Simulation summary

Calculations on Cd_W in free-standing monolayer 2H-WSe2 with r²SCAN+rVV10 (remark: a lower bound, as the guest's own compounds aren't counted; not checked against measurements) yield a neutral defect formation energy under W-rich conditions, with μ_Cd referenced to hcp Cd of 4.47 eV and a neutral defect formation energy under Se-rich conditions, with μ_Cd referenced to hcp Cd of 2.85 eV. With r²SCAN+rVV10, we obtain for a freestanding 2H-phase MoS2 monolayer with one S atom replaced by Mo under 2% in-plane biaxial tension (remark: not checked against measurements) a neutral defect formation energy referenced to bcc Mo and α-S of 5.39 eV, a defect formation energy in the neutral charge state, Mo-rich limit of 4.02 eV and a defect formation energy in the neutral charge state, S-rich limit of 8.13 eV. With rev-vdW-DF2, we obtain for Zr-doped 2H-WS2 monolayer (free-standing) with Zr replacing W and a neighbouring adsorbed H atom (remark: the same atoms are lower as another defect; not checked against measurements) a formation energy when neutral (from hcp Zr, H2 gas and bcc W) of -0.07 eV.